Calculated properties

crystal & case & theory & remark & result \\
\hline
Si$_{0.5}$Ge$_{0.5}$(100)(2×1) with one H per dimer atom & etch step F2(g) → 2 F (together on the site's own Si), with the surface's Ge-Si and Si-H parted (the first reaction of F2 near the Si-Ge dimer bond of (*Ge)2(*GeH)SiH), one Ge at the site coordinated before the step to H at 1.54 Å and Si at 2.40, 2.41 and 2.44 Å, 1.22 nm² simulation cell & RPBE//r2SCAN+rVV10 & not checked against measurements; one random arrangement of the alloy; other bonds change too & reaction energy (from the separated reactants to the product) -6.42 eV \\
H⁻ formation from gaseous Ta(O)H$_2$ by electron-induced ion-pair dissociation, leaving Ta(O)H⁺ & - & ωB97M-V//ωB97X-D3(BJ) & not checked against measurements; a ground state's spin is unsure & thermochemical threshold energy at 0 K 10.30 eV \\
α-cristobalite SiO$_2$(101) surface with 4.9 single silanol groups per nm² & surface Si atom (bonded to 3 O, and to O of the adsorbate; 1.9 Å below the adsorbate-free surface's top heavy atom) beside reacted COF2 (turned into CHF2O2 (with OH from the slab, on Si)), at a coverage of 0.61/nm² & r2SCAN+rVV10 & other products may be lower & shortest bond length Si-O 1.61 Å; longest bond length Si-O 1.62 Å; bond length Si-O (to the adsorbate) 1.63 Å \\
Gd/Ta co-substituted Hf$_{0.5}$Zr$_{0.5}$O$_2$ (monoclinic, P21/c) with cation fractions of 6.25% and 6.25%, respectively & zero stress, one Hf$_{14}$Zr$_{14}$Gd$_2$Ta$_2$O$_{64}$ special quasirandom structure (SQS) & PBEsol & not checked against measurements & shortest edge of the pseudocubic cell 5.127 Å; middle edge of the pseudocubic cell 5.207 Å; longest edge of the pseudocubic cell 5.294 Å \\
gas-phase dissociative electron attachment e⁻ + Ru(CO)2(CNMe) → Ru(CO)2 + CNMe⁻ (as loosely held pieces) & CNMe: methyl isocyanide & PBE0-D3(BJ)//ωB97X-D3(BJ) & not checked against measurements & thermochemical threshold energy at 0 K 2.28 eV \\
gaseous MgS & name: magnesium monosulfide & binary-encounter-Bethe (BEB) theory on Hartree-Fock orbitals with an ωB97M-V threshold & not checked against measurements & total electron-impact ionization cross section at 50 eV 10.2 Å²; total electron-impact ionization cross section at 70 eV 9.50 Å²; total electron-impact ionization cross section at 100 eV 8.32 Å²; total electron-impact ionization cross section at 200 eV 5.72 Å²; total electron-impact ionization cross section at 500 eV 3.02 Å²; total electron-impact ionization cross section at 1000 eV 1.75 Å² \\
reaction MoCp(CO)2(NO)* → Mo(cyclo[CCHCHCHCH])(CO)2(NO)* + H* on Mo(110) & - & r2SCAN+rVV10//rev-vdW-DF2 & the same calculation in rev-vdW-DF2 missed its lab check; it probably has a faster way to split & activation barrier from the adsorbed reactant 2.06 eV; energy of the transition state relative to the gas-phase reactant -4.71 eV \\
Si(110) with 100% of its topmost atoms present as Si–H (one H each) & band of the bend of SiH bonded to three Si (8 modes per cell) at the reacting site after the step Si-H* + MoO2Cl2 → Si-MoO2Cl* + HCl, simulation cell of 1.3 nm² & PBEsol & the product may have lower forms & harmonic wavenumber (intensity-weighted mean) 591 cm-1 \\